A neutral Al vacancy in FeAlN2 (space group P3m1) (Al-rich) was studied in r2SCAN, where its defect formation energy equals 7.96 eV.
A neutral nitrogen vacancy defect in Mo₅Ti₂₅N₂₉ (space group P4/m, No. 83) (nitrogen-rich environment) was studied in PBEsol, where its defect formation energy equals 0.80 eV.
Within r2SCAN+rVV10, a neutral selenium vacancy defect in Sc₂Te₂Se (space group C2/c, No. 15) (selenium-rich environment) is found to have a defect formation energy of 4.61 eV.
A neutral O vacancy in TlNbO4 (space group P2/c) (O-rich) was studied in PBE0, where its defect formation energy equals 2.13 eV.
A neutral yttrium vacancy defect in Ir₅Y₂B₂ (space group R-3m, No. 166) (yttrium-rich environment) was studied in r2SCAN, where its defect formation energy equals 3.87 eV.
A neutral molybdenum vacancy defect in MoLiO₂ (space group Fd-3m, No. 227) (molybdenum-rich environment) was studied in r2SCAN+U, where its defect formation energy equals 1.76 eV.
A neutral In vacancy in MgIn10Se16 (space group P-4m2) (In-rich) was studied in r2SCAN+rVV10, where its defect formation energy equals 3.55 eV.
A neutral Fe vacancy in FePd3 (space group I4/mmm) (Fe-rich) was studied in r2SCAN, where its defect formation energy equals 1.92 eV.